Calculated properties

Crystal  Case  Theory  Remark  Result
Al substituting for Co at the Σ5 (310)[001] symmetric tilt grain boundary in fluorite CoSi2  one solute atom per 0.89 nm²  DFT (r2SCAN)  not checked against measurements; the fracture surfaces are metastable; the host has moments that may be an artifact  Rice-Wang change in the work of separation per solute atom (negative if embrittling) (solute at its most stable site on either fracture surface) -0.63 eV
O vacancy with added H near the amorphous Al₂O₃/amorphous InGaZnO₄ interface  depth in a-Al₂O₃ = 2.0 Å, relative to interface 1  hybrid DFT (HSE06)  one site in one model; the defect moves or rebonds away from this site; a lower structure may be missing; the passivant doesn't stay bonded at the defect; includes a wider rearrangement of the stack; its depth differs with its charge; not checked against measurements  passivation reaction energy (negative if exothermic) exchanging atoms with H2 molecules (Fermi level at mid-gap of amorphous InGaZnO4) -1.98 eV
uncovered (0001) face of ruthenium  band of the symmetric Ta-Cl stretch of Cl bonded to Ru and Ta (mixed with the Ru-Cl stretch of Cl bonded to Ru and Ta; one mode per cell) at the reacting site after the step TaCl5 → TaCl4* + Cl*, lateral cell size 1.0 nm²  DFT-PBEsol  such values missed their lab check in r2SCAN+rVV10; the product may have lower forms  harmonic wavenumber 304 cm-1
CH₄ adsorbed on the (10-10) face of β-Si₃N₄ carrying 4.5 × 10¹⁴ cm⁻² NH₂ and 4.5 × 10¹⁴ cm⁻² NH  adsorbed as the whole molecule, 0.76 per square nanometre  r2SCAN+rVV10  -  shortest nonbonded distance from adsorbate C to surface H 2.53 Å; largest change in C-H bond length on adsorption 0.004 Å